r2SCAN gives PdTi2Si2 (space group P4/mbm) an average Bader volume per Ti atom of 10.4 Å3, an average Bader volume per Pd atom of 20.0 Å3 and an average Bader volume per Si atom of 16.4 Å3.
r2SCAN predicts that pyrochlore Ru2Tm2O7 has a μ_net without 4f moments of 0.00 μB per formula unit.
r²SCAN+rVV10 shifted to the HSE06 gap predicts that ordered Cs0.5Rb1.5InBr3 (space group C2/m) has a long-wavelength refractive index of 1.82, an ion-clamped dielectric constant of 3.31, a real refractive index (589 nm) of 1.88, a long-wavelength birefringence of 0.006, a 589 nm birefringence of 0.006 and an Abbe coefficient of 18.
r2SCAN gives Pb2(CO3)Br2 (space group P4/mbm) an electron density-of-states effective mass of 0.53 m0, a CB effective density of states at room temperature of 9.7e+18 cm⁻³, a CB1–CB2 separation of 0.36 eV, a hole effective mass m_h* of 1.0 m0, a DOS effective mass m*_DOS (holes) of 1.8 m0 and an effective density of states for holes at room temperature of 6e+19 cm⁻³.